Calculated properties

## tetragonal BaPb3Rh [#107]
DFT-PBEsol results
volume: 28.4 Å³ per atom

## hexagonal AuC2CdHf4 [#187]
DFT-PBEsol results
density of states within about 0.2 eV of the Fermi level: 0.543 states/eV per atom

## trigonal CoNiPtSi6 [#156]
hybrid DFT (HSE06) results
calculated band gap: 0.00 eV

## rhombohedral CsS2Sc [#166]
MACE-MPA-0 (machine-learned potential) results
lowest optical phonon at the zone centre (negative if imaginary): 72.17 cm⁻¹

## rhombohedral BiCa2O6Sc [#148]
hybrid DFT (HSE06) results
electron effective mass: 0.73 electron masses

## K2ZrTaN6 [I4/mmm]
HSEsol results
calculated band gap: 0.00 eV

## rhombohedral F4GeMn [#166]
rVV10 results
bulk modulus: 98 GPa

## Mn6FeCo5 [Immm]
MACE-MPA-0 (machine-learned potential) results
lowest optical phonon at the zone centre (negative if imaginary): 114.2 cm⁻¹

## AgSnGaF6 [P3]
r²SCAN+rVV10 results
volume: 13.0 Å³ per atom

## tetragonal Ag3MnSe4 [#121], NM calculation
DFT-PBEsol results
volume: 23.5 Å³ per atom

## tetragonal CoPt9W2 [#123]
DFT-PBEsol results
remark: without LO-TO splitting
highest zone-center phonon: 185 cm⁻¹

## orthorhombic IrMoRhW [#47]
DFT-PBEsol results
transverse speed of sound in a polycrystal: 3.348 km/s
elastic Debye temperature: 454.7 K

## monoclinic Cu2MgSSe3Si [#8], biaxially strained by +0.8% in the (001) plane
DFT (r2SCAN) results
hole mass (harmonic mean over directions): 0.517 m_e
energy relative to the unstrained cell: 0.699 meV/atom
mean in-plane stress, positive in tension: 0.657 GPa

## tetragonal ordered Zr0.5Ti0.5PdCuAl [#115], uniaxially strained by +2.25% along [001]
DFT (LDA) results
density of states within about 0.2 eV of the Fermi level: 0.468 states/eV per atom

## NiCr2SnO6 [R3], +1.5% biaxial strain in the (11-20) plane
SevenNet-l3i5 (machine-learned potential) results
volume: 11.0 Å³ per atom

## O2Ti(B), uniaxially strained by +1% along [100]
DFT-PBEsol results
calculated smallest direct gap: 2.944 eV
measured: unstrained TiO2 (anatase, I41/amd): smallest direct gap 3.5 eV

## orthorhombic C2FeMn5 [#31], pressurized to 6 GPa
MS0 results
density of states within about 0.4 eV of the Fermi level: 1.031 states/eV per atom

## Pd2Te3 [R-3m]
r²SCAN+rVV10 results
formation energy: -0.34 eV per atom

## orthorhombic AuNaS [#63]
DFT (LDA) results
calculated smallest direct gap: 2.022 eV

## trigonal Fe3Pt2 [#164]
DFT-PBEsol results
density of states within about 0.2 eV of the Fermi level: 1.117 states/eV per atom
spin polarisation near the Fermi level: -77.41 %
largest spin moment on one atom: 2.969 μB
orbital moment of the most magnetic element: 0.078 μB

## rhombohedral GaIn4N4Sb [#160], constrained to the In4AlN4Sb lattice
TASK results
density of states within about 0.2 eV of the Fermi level: 0.112 states/eV per atom

## rhombohedral Ba2BiI [#166]
DFT-PBEsol results
remark: doubtful
mean electronic relative permittivity: 7.954
long-wavelength refractive index (mean over directions): 2.820

## orthorhombic CoMoRu [#38]
MACE-MPA-0 (machine-learned potential) results
lowest optical phonon at the zone centre (negative if imaginary): 93.24 cm⁻¹

## CsKGe2Bi2 [P3m1]
PET-OMat-S (machine-learned potential) results
elastic constant C44: 11.34 GPa
Poisson's ratio (Hill average): 0.276
longitudinal speed of sound in a polycrystal: 2.462 km/s
transverse speed of sound in a polycrystal: 1.370 km/s
elastic Debye temperature: 135.3 K